## Ba₄IrRh₃Sb₄F₄ (space group I4̄2m)
DFT-r2SCAN results
cell volume per atom: 22.8 Å^3/atom

## Ti₃WIr₂(101) slab (space group P4/mmm), 8.8 Å slab
DFT-PBEsol results
vacuum work function: 4.25 eV

## Sn₃Se₄, isolated sheet
DFT-HSE06 results
vacuum work function: 5.29 eV

## Ge2Sb2SeTe4 (space group Cm)
PET-OMat-S (machine-learned potential) results
cell volume per atom: 31.3 Å^3/atom

## CaMg₄Ge₃ (space group P4/mmm)
HSE03 results
theoretical band gap: 0.00 eV

## β-WB(100) slab (space group Cmcm), 9.5 Å slab
SevenNet-0 (machine-learned potential) results
surface energy per unit area: 2.85 J/m^2

## Na₅AsO₄Te (space group P4/nmm)
HISS results
effective mass of electrons: 0.37 m₀

## Ti₂PdSiGe (space group Pmc2₁)
optB88-vdW results
remark: doubtful: it includes the strain energy of another functional's geometry
E_f: -0.59 eV atom⁻¹